Computed values

Compound, System, Functional, Remark, Result
4-atom Cu cluster supported on α-cristobalite SiO2(101) with a single-silanol density of 4.9 nm⁻², unreacted with the surface, HSE06+D3(BJ)//r2SCAN+rVV10, the same calculation in r2SCAN+rVV10 missed its lab check; the flat form isn't level, energy of the heaped or upright form less the flat-lying form 0.03 eV
HfCl4 adsorbed on fluorinated monoclinic HfO2(001) with 7.6 bridging F per nm², "coverage 0.95 per nm², intact", RPBE-D3//r2SCAN+rVV10, "not checked against measurements; one of several forms of this termination; the surface is metastable, as it has a lower form", adsorption energy (negative if bound) -1.71 eV